First-principles data

Crystal & Symmetry & System & Functional & Remark & Result \\
\hline
GaInO$_{4}$Zn & R3m, #160 & Al interstitial, with the pure elements as reservoirs & rev-vdW-DF2 with HSE06 band edges & a lower state may be missing; the guest may have taken a host atom's site; an unsure finite-size correction; not checked against measurements & defect formation energy E^f for a mid-gap Fermi level -4.15 eV; favoured charge state with the Fermi energy at the middle of the band gap 3 e \\
α-quartz O$_{2}$Si & P3$_{2}$21, #154 & Ir on the Si site, charge 0, spin 3/2, about C1 symmetry, nucleus: O with 2 Si at 1.61 Å, 3.57 Å from the atom with the most spin & DD-PBE0 on HSE06 geometries & - & ¹⁷O A$_{iso}$ -1.38 MHz; axial component of the ¹⁷O hyperfine tensor, (A∥ − A$_{iso}$)/2 -0.35 MHz; ¹⁷O quadrupolar coupling constant C$_{Q}$ -5.76 MHz; site spin magnetisation (Voronoi-cell integration) 0.003 electrons \\
B2 RuZr & Pm$\bar{3}$m, #221 & r2SCAN structure & r2SCAN with spin–orbit coupling + Boltzmann transport with a constant mean free path & the same calculation in r2SCAN missed its lab check & apparent charge-carrier density from the modulus of the mean Hall constant at 295 K 2.34 ×10²² cm⁻³; Hall-effect mobility at 295 K per nm of carrier mean free path 1.52 cm²/Vs \\
layered hexagonal Al$_{0.67}$Sc$_{0.33}$N doped with 16.7 cat% Gd, held flat & - & stress-free, one quasi-random Al24Sc16Gd8N48 cell & r2SCAN+rVV10 & - & volume per cation site 24.57 Å3; axial ratio c/a 1.276 \\